DFT results

formula  functional  remark  result
hexagonal LaGa₂ (101̄1)/hexagonal CuAlO₂ (101̄0)  r2SCAN+rVV10  this method failed a lab check: work of separation  work of separation 1.18 J/m²
monoclinic In₆S₇ (101)/InSe (0001) (P6₃/mmc) heterojunction  r2SCAN+rVV10 with HSE06 band edges  -  valence offset (film less substrate) 0.841 eV; conduction offset (film less substrate) 0.424 eV